First-principles data

HSE06 gives (NH$_4$)$_2$Cd(NH$_3$)$_2$(C$_2$O$_4$)Cl$_2$ in P-1, triclinic a calculated minimum direct band gap of 5.21 eV and a calculated fundamental gap including spin–orbit effects of 4.93 eV.
r2SCAN predicts that Sr2Ho3Ir4Ge4Si6 in P4/mbm has a rigidity modulus of 65 GPa and a Young modulus of 165 GPa.
r²SCAN+U predicts that Mg$_8$AlV$_{15}$O$_{32}$ in R-3m, rhombohedral has a cell volume per atom of 10.6 A^3/atom.
HSE06 gives Ag$_3$AsSe$_4$ in Pmn2$_1$, orthorhombic a calculated minimum direct band gap of 0.96 eV.
r2SCAN predicts that a L12 titanium trialuminide(221) slab has a surface formation energy of 1.39 J m-2.
r2SCAN gives W2Si in P4/nmm an E$_f$ of -0.15 eV/atom.
r²SCAN+U predicts that a TiWO$_4$(10-3) slab in P2/m, monoclinic has an anion-site hydrogen adsorption energy ΔE$_{ads}$ of -0.12 eV.
DD-r²SCANH with spin-orbit coupling predicts that Rb$_2$NaGaF$_6$ in Fm-3m, cubic has a calculated E$_{gap}$ of 12.53 eV.